Computed values

At the PET-OMat-S (machine-learned potential) level, YNi4Ga (space group No. 65) shows a B_0 of 141 GPa.